Computed values

Formula & Space group & Case & Method & Result & experiment \\
\hline
NbW & Fd$\bar{3}$m & -2% uniaxial strain along [001] & WC & D(E) averaged from about 0.2 eV below to about 0.2 eV above E$_F$ 0.631 states/eV per atom; ⟨v$_F$⟩ 7.488 10⁵ m/s & - \\
Ba$_2$CaCl$_6$ & P$\bar{6}$2m & - & HSE06 & V/N 26.9 Å3/atom & - \\
scandium(III) selenide & R$\bar{3}$c & - & r2SCAN & CBM effective mass 1.08 m_0 & - \\
Ca$_2$Mg$_2$SiGe & Pmc2$_1$ & - & LDA+U & theoretical band gap E$_g$ 0.00 eV & - \\
C40 niobium disilicide & - & - & HISS & theoretical band gap E$_g$ 0.00 eV & band gap = 0 eV (a metal, no gap) \\
K$_2$AuCoO$_4$ & Pm & - & r2SCAN & Hill shear modulus 18.06 GPa; VRH-averaged elastic modulus E 46.84 GPa; largest normal-mode wavenumber at the simulation cell's Brillouin-zone center 672.4 cm-1; maximum local spin moment 1.627 μ_B; Poisson's ratio ν$_H$ in the Hill approximation 0.297; polycrystalline longitudinal elastic wave velocity v$_l$ 3.720 km/s & - \\
Sr$_2$CrO$_2$Cl$_2$ & I4/mmm & on the lattice of Sr2CoO2Cl2 & r²SCAN+rVV10 & net spin moment 0.57 μB per atom & - \\
ilmenite-type ZnTiO3 & R-3 & - & LDA & theoretical band gap E$_g$ 3.05 eV & band gap = 3.1 eV \\